DFT results

- WV4Al (F-43m, no. 216): DFT-HSE06 ΔE_f 0.00 eV atom⁻¹
- Cu3Ni3C2 (R32, no. 155), (1,1) superlattice: DFT-PBEsol ΔE_f 0.27 eV atom⁻¹
- MnCoN2 (P-4m2, no. 115), (1,1) superlattice: optB86b-vdW (remark: doubtful: it includes the strain energy of another functional's geometry) ΔE_f -0.34 eV atom⁻¹
- HfTiSe3 (P21/m, no. 11): DFT-PBEsol ΔE_f -1.26 eV atom⁻¹